Simulation summary

A C atom (in a molecule with no bond to the surface; bonded to 3 H and Si; one of 3 alike) of intact adsorbed SiMe3(OMe) on OH/H-terminated Si(100)-(2×1) (one of each per dimer, all OH on the same side of the dimer row) (θ = 0.85 nm⁻²) was studied in r2SCAN+rVV10 (remark: the surface is metastable, as it has a lower form), where its bond distance R(C–H) equals 1.09 angstrom, its bond distance R(C–Si) equals 1.86 angstrom and its vertical position with respect to the top non-H surface atom prior to adsorption equals 3.3 angstrom.

Cl_O in low-density a-InGaZnO4 (5.24 g/cm³) (site mean) was studied in hybrid DFT (HSE06) (remark: a learned potential made the glass; not checked against measurements), where its Fermi level, counted upwards from the conduction band minimum, at which the ion takes two electrons and parts into a neutral O vacancy and a distant ion (charge +1) equals 0.41 eV.

Ru_Al in α-Al2O3 (charge -2, spin 1/2, about C1 symmetry, nucleus: O with 3 Al at 1.75 to 1.90 Å and 1 Ru at 2.30 Å, 2.3 Å from the atom with the most spin) was studied in PBEsol on HSE06 geometries (remark: this charge is never the stable one), where its a_iso(¹⁷O) equals -115 MHz, its axial component of the ¹⁷O hyperfine tensor, (A∥ − A_iso)/2 equals -14.0 MHz, its oxygen-17 quadrupole coupling constant (QCC) equals 2.08 MHz and its Voronoi spin population of the atom equals 0.101 electrons.

Al on Si's site next to interstitial H in 4H-SiC (P63mc) (4H polytype, charge 0, on the Si site with 4 C at 1.88 to 1.89 Å, atom: Al with 1 H at 1.71 Å and 3 C at 1.90 to 1.94 Å, part of the defect) was studied in PBEsol ΔSCF on r2SCAN geometries (remark: such values missed their lab check, which had only other elements), where its Al 2p BE shift referenced to the aluminum-on-silicon defect with charge -1 equals 1.20 eV.